r2SCAN meta-GGA run on Ni3Ge2 in Pnma, No. 62 finished: avg. Bader vol. (Ni) = 11.1 Å³, avg. Bader vol. (Ge) = 14.5 Å³
r2SCAN meta-GGA run on SrBa3Sb2O9 in P-3m1, No. 164 finished: avg. Bader vol. (Ba) = 23.4 Å³, avg. Bader vol. (Sr) = 14.5 Å³, avg. Bader vol. (Sb) = 9.1 Å³, avg. Bader vol. (O) = 14.1 Å³
r2SCAN+U run on Co2RbF6 in C2/m, No. 12 finished: avg. Bader vol. (Rb) = 27.1 Å³, avg. Bader vol. (Co) = 8.2 Å³, avg. Bader vol. (F) = 15.6 Å³
r2SCAN meta-GGA run on Nb10Ge7 in P-31m, No. 162 finished: avg. Bader vol. (Nb) = 15.4 Å³, avg. Bader vol. (Ge) = 18.7 Å³
r2SCAN meta-GGA run on Cu2Y6N in P2_1/c, No. 14 finished: avg. Bader vol. (Y) = 19.9 Å³, avg. Bader vol. (Cu) = 36.1 Å³, avg. Bader vol. (N) = 16.2 Å³
r2SCAN+rVV10 run on AuRb4O in Cmcm, No. 63 finished: avg. Bader vol. (Rb) = 41.9 Å³, avg. Bader vol. (Au) = 56.3 Å³, avg. Bader vol. (O) = 20.7 Å³
r2SCAN meta-GGA run on Au3Sr3Ge2 in Cmcm, No. 63 finished: avg. Bader vol. (Sr) = 20.6 Å³, avg. Bader vol. (Au) = 33.4 Å³, avg. Bader vol. (Ge) = 27.8 Å³
r2SCAN+rVV10 run on SnPuCsTe3 in P2_1/m, No. 11 finished: avg. Bader vol. (Cs) = 39.9 Å³, avg. Bader vol. (Pu) = 23.2 Å³, avg. Bader vol. (Sn) = 28.0 Å³, avg. Bader vol. (Te) = 48.8 Å³
r2SCAN meta-GGA run on NaPt3O4 in Pm-3n finished: avg. Bader vol. (Na) = 7.2 Å³, avg. Bader vol. (Pt) = 15.3 Å³, avg. Bader vol. (O) = 9.9 Å³
r2SCAN meta-GGA run on La3Au9Sn2 in Immm finished: avg. Bader vol. (La) = 21.9 Å³, avg. Bader vol. (Au) = 23.3 Å³, avg. Bader vol. (Sn) = 20.4 Å³
r2SCAN meta-GGA run on Ir3ScB3 in P6_3/m, No. 176 finished: avg. Bader vol. (Sc) = 8.9 Å³, avg. Bader vol. (Ir) = 18.8 Å³, avg. Bader vol. (B) = 6.6 Å³
r2SCAN meta-GGA run on PbGa5Ba5 in P-6m2, No. 187 finished: avg. Bader vol. (Ba) = 30.5 Å³, avg. Bader vol. (Ga) = 26.5 Å³, avg. Bader vol. (Pb) = 59.8 Å³
r2SCAN+rVV10 run on Bi2Tl in P6/mmm, No. 191 finished: avg. Bader vol. (Tl) = 28.9 Å³, avg. Bader vol. (Bi) = 32.4 Å³
r2SCAN meta-GGA run on ZrNF (zirconium nitride fluoride) in P2_1/c, No. 14 finished: avg. Bader vol. (Zr) = 10.8 Å³, avg. Bader vol. (N) = 13.8 Å³, avg. Bader vol. (F) = 13.4 Å³
r2SCAN meta-GGA run on Sn2InZn2 in P4/mbm, No. 127 finished: avg. Bader vol. (Zn) = 17.1 Å³, avg. Bader vol. (In) = 23.9 Å³, avg. Bader vol. (Sn) = 26.1 Å³
r2SCAN+rVV10 run on CdCsHSe2 in Cmme, No. 67 finished: avg. Bader vol. (Cs) = 37.6 Å³, avg. Bader vol. (Cd) = 20.9 Å³, avg. Bader vol. (H) = 4.9 Å³, avg. Bader vol. (Se) = 35.2 Å³
r2SCAN meta-GGA run on GaIrSc in P-62m, No. 189 finished: avg. Bader vol. (Sc) = 10.5 Å³, avg. Bader vol. (Ir) = 25.4 Å³, avg. Bader vol. (Ga) = 15.0 Å³
r2SCAN meta-GGA run on Ir2RhNi2 in C2/m, No. 12 finished: avg. Bader vol. (Ni) = 9.9 Å³, avg. Bader vol. (Rh) = 13.4 Å³, avg. Bader vol. (Ir) = 15.2 Å³
r2SCAN+rVV10 run on KIn2Sn2Cl7 in Imm2 finished: avg. Bader vol. (K) = 23.9 Å³, avg. Bader vol. (In) = 30.8 Å³, avg. Bader vol. (Sn) = 22.4 Å³, avg. Bader vol. (Cl) = 34.2 Å³
r2SCAN+rVV10 run on Na2TeCl5 in Cmcm, No. 63 finished: avg. Bader vol. (Na) = 9.6 Å³, avg. Bader vol. (Te) = 21.8 Å³, avg. Bader vol. (Cl) = 34.5 Å³
r2SCAN+U run on Bi2CuO4 in I4/mmm finished: avg. Bader vol. (Bi) = 17.0 Å³, avg. Bader vol. (Cu) = 11.8 Å³, avg. Bader vol. (O) = 12.6 Å³
r2SCAN meta-GGA run on Al4YSr in F-43m, No. 216 finished: avg. Bader vol. (Sr) = 18.4 Å³, avg. Bader vol. (Y) = 18.3 Å³, avg. Bader vol. (Al) = 23.3 Å³
r2SCAN+rVV10 run on PtSeO3 in P2_1/m, No. 11 finished: avg. Bader vol. (Pt) = 20.7 Å³, avg. Bader vol. (Se) = 14.8 Å³, avg. Bader vol. (O) = 12.4 Å³
r2SCAN meta-GGA run on Fe2YLaSi2 in P4mm, No. 99 finished: avg. Bader vol. (La) = 24.5 Å³, avg. Bader vol. (Y) = 18.0 Å³, avg. Bader vol. (Fe) = 13.7 Å³, avg. Bader vol. (Si) = 23.7 Å³